{"compound": "N2H4 adsorbed on Ru(0001) precovered with 2.9 tmm per nm²", "system": "1.02 nm² cell, tmm: trimethylenemethane", "method": "rev-vdW-DF2", "net Bader charge on the adsorbate [e]": 0.18, "work function change on adsorption [eV]": -0.61, "highest harmonic wavenumber of the adsorbate [cm-1]": 3373}
{"compound": "CH₄ on clean tetragonal SrTiO₃(001) with an outermost SrO layer", "system": "not dissociated, surface concentration 0.83E14 cm-2", "method": "r2SCAN+rVV10", "remark": "the real surface's reconstruction is left out", "net Bader charge on the adsorbate [e]": -0.02, "vacuum level shift on adsorption [eV]": -0.03}
{"compound": "TiCp2 adsorbed on Si/Ti-terminated C54-TiSi2(131) (axes a < b < c)", "method": "rev-vdW-DF2", "remark": "an adsorbate's ring lies on the surface, and has nearly left its metal", "net Bader charge on the adsorbate [e]": 0.04, "work function change on adsorption (one adsorbate per 1.84 nm²) [eV]": -0.52, "highest harmonic wavenumber of the adsorbate [cm-1]": 3142}
{"compound": "Mo(PF3) adsorbed on Mo/Si-terminated tetragonal MoSi2(110)", "method": "rev-vdW-DF2", "remark": "a ligand is bound by another atom than usual", "net Bader charge on the adsorbate [e]": -0.29, "work function change on adsorption (one adsorbate per 1.25 nm²) [eV]": 0.01, "highest harmonic wavenumber of the adsorbate [cm-1]": 785}
{"compound": "HCN adsorbed on Si-terminated Mo3Si(110) precovered with 11.8 N per nm²", "system": "1.35 nm² cell", "method": "rev-vdW-DF2", "remark": "the surface itself rearranges; the layer rearranges into a higher form than its reference, and a lower one may exist; the layer has a lower arrangement that the search missed; may include a further rebuilding of the surface", "net Bader charge on the adsorbate [e]": -1.74, "work function change on adsorption [eV]": -0.09, "highest harmonic wavenumber of the adsorbate [cm-1]": 3028}
{"compound": "Al(CH3CH(CH2)CH3)3 adsorbed on Al-terminated θ-CuAl2(001) precovered with 2.7 (Cp) per nm²", "system": "lateral cell area: 1.83 nm²", "method": "rev-vdW-DF2", "net Bader charge on the adsorbate [e]": -0.02, "work function change on adsorption [eV]": 0.36, "highest harmonic wavenumber of the adsorbate [cm-1]": 3023}
{"compound": "CH₂N on η2-CuAl(001) with mixed Al/Cu termination (cell axes ordered b < c < a)", "method": "rev-vdW-DF2", "net Bader charge on the adsorbate [e]": -0.93, "work function change on adsorption (one adsorbate per 1.23 nm²) [eV]": -0.37, "highest harmonic wavenumber of the adsorbate [cm-1]": 3007}
{"compound": "Mo(CO)6 adsorbed on bare AlN(10-10)", "system": "coverage 1.08 per nm², intact", "method": "r2SCAN+rVV10", "remark": "a bond of the surface opens", "net Bader charge on the adsorbate [e]": -1.30, "vacuum level shift on adsorption [eV]": 1.13}
{"compound": "SiHI₂ adsorbate on a tetragonal WSi₂(112) slab with Si termination and a pre-existing Cl adlayer of 8.0 atoms nm⁻²", "system": "lateral cell area: 1.24 nm²", "method": "rev-vdW-DF2", "remark": "the surface itself rearranges; the layer rearranges into a lower form than its reference; the layer has a lower arrangement that the search missed; may include a further rebuilding of the surface", "net Bader charge on the adsorbate [e]": 0.03, "work function change on adsorption [eV]": -0.06, "highest harmonic wavenumber of the adsorbate [cm-1]": 2140}
{"compound": "trisilylamine adsorbed on Ge(100)-(2×1), with one OH and one H on each dimer, and every OH on the same side of the row", "system": "coverage 0.78 per nm², intact", "method": "r2SCAN+rVV10", "remark": "at best metastable, as a reacted form is lower in r2SCAN+rVV10", "net Bader charge on the adsorbate [e]": 0.01, "vacuum level shift on adsorption [eV]": 0.02}
{"compound": "Rh(C2H4)(acac) adsorbed on Rh(100)", "system": "acac: acetylacetonate", "method": "rev-vdW-DF2", "net Bader charge on the adsorbate [e]": -0.55, "work function change on adsorption (one adsorbate per 1.82 nm²) [eV]": -0.66, "highest harmonic wavenumber of the adsorbate [cm-1]": 3091}
{"compound": "Co(Me-amd)2 adsorbed on Co/Si-terminated CoSi(100) precovered with 2.6 N(CH3)2 per nm²", "system": "1.56 nm² cell, Me-amd: N,N'-dimethylacetamidinate", "method": "rev-vdW-DF2", "net Bader charge on the adsorbate [e]": -1.00, "work function change on adsorption [eV]": -0.58, "highest harmonic wavenumber of the adsorbate [cm-1]": 3089}
{"compound": "NF₃ at the CH₃-terminated Si(111) surface, one CH₃ per topmost Si", "system": "not dissociated, surface concentration 0.87E14 cm-2", "method": "r2SCAN+rVV10", "net Bader charge on the adsorbate [e]": -0.01, "vacuum level shift on adsorption [eV]": -0.08}
{"compound": "C₂H₅ adsorbed on the Mo(110) surface precovered with 2.7 × 10^14 CH₂CHCH₂/cm²", "system": "lateral cell area: 1.12 nm²", "method": "rev-vdW-DF2", "net Bader charge on the adsorbate [e]": -0.55, "work function change on adsorption [eV]": -0.28, "highest harmonic wavenumber of the adsorbate [cm-1]": 3003}
{"compound": "Hf(CH3O)(CH3) adsorbed on Hf/N-terminated HfN(100)", "method": "rev-vdW-DF2", "net Bader charge on the adsorbate [e]": -0.28, "work function change on adsorption (one adsorbate per 1.03 nm²) [eV]": -0.17, "highest harmonic wavenumber of the adsorbate [cm-1]": 2995}
{"compound": "pyridine adsorbed on chlorinated α-Al2O3(0001), with 5.1 terminal Cl and 5.1 bridging OH per nm²", "system": "not dissociated, surface concentration 0.73E14 cm-2", "method": "r2SCAN+rVV10", "remark": "at best metastable, as a reacted form is lower in r2SCAN+rVV10", "net Bader charge on the adsorbate [e]": 0.02, "vacuum level shift on adsorption [eV]": -1.31}
{"compound": "CHCHNH adsorbed on the Co/Si termination of CoSi₂(110)", "method": "rev-vdW-DF2", "net Bader charge on the adsorbate [e]": -1.33, "work function change on adsorption (one adsorbate per 1.21 nm²) [eV]": -0.64, "highest harmonic wavenumber of the adsorbate [cm-1]": 3353}
{"compound": "W(NtBu)2(NMe2)2 adsorbed on fluorinated bixbyite In2O3(111), with 3.4 bridging F per nm²", "system": "not dissociated, surface concentration 0.56E14 cm-2", "method": "r2SCAN+rVV10", "remark": "a bond of the surface opens", "net Bader charge on the adsorbate [e]": 0.30, "vacuum level shift on adsorption [eV]": -1.04}
{"compound": "chd adsorbed on Ir(111) precovered with 2.9 PF3 per nm²", "system": "1.03 nm² cell, chd: 1,3-cyclohexadiene", "method": "rev-vdW-DF2", "net Bader charge on the adsorbate [e]": -0.03, "work function change on adsorption [eV]": -0.65, "highest harmonic wavenumber of the adsorbate [cm-1]": 3066}
{"compound": "surface-bound SiI₂N(CH₃)₂ on (210)-oriented HfSi (silicon termination, axial lengths b < c < a)", "method": "rev-vdW-DF2", "remark": "some starts fell apart, so it may be short-lived", "net Bader charge on the adsorbate [e]": -0.70, "work function change on adsorption (one adsorbate per 1.07 nm²) [eV]": -0.23, "highest harmonic wavenumber of the adsorbate [cm-1]": 3031}
{"compound": "adsorbed atomic H on Si-terminated NiSi₂(111) precovered with 13.0 × 10¹⁴ Ni atoms/cm²", "system": "lateral cell area: 1.15 nm²", "method": "rev-vdW-DF2", "net Bader charge on the adsorbate [e]": -0.21, "work function change on adsorption [eV]": -0.03, "highest harmonic wavenumber of the adsorbate [cm-1]": 1296}
{"compound": "additional H adatom on Al/Rh-terminated RhAl(110) already covered with 11.9 H per nm²", "system": "lateral cell area: 1.01 nm²", "method": "rev-vdW-DF2", "net Bader charge on the adsorbate [e]": -0.28, "work function change on adsorption [eV]": -0.10, "highest harmonic wavenumber of the adsorbate [cm-1]": 1774}
{"compound": "CO/IrAl(110) adsorption system (Al/Ir-terminated, 6.8 Al(CH₃)/nm² preadsorbed)", "system": "lateral cell area: 1.02 nm²", "method": "rev-vdW-DF2", "net Bader charge on the adsorbate [e]": -0.39, "work function change on adsorption [eV]": 0.35, "highest harmonic wavenumber of the adsorbate [cm-1]": 1876}
{"compound": "Pt(CH₂CHCH₂)₂ adsorbed on Si-terminated PtSi(011) (axes b < a < c) precovered with 2.5 H per nm²", "system": "lateral cell area: 1.58 nm²", "method": "rev-vdW-DF2", "net Bader charge on the adsorbate [e]": -1.37, "work function change on adsorption [eV]": -0.79, "highest harmonic wavenumber of the adsorbate [cm-1]": 3113}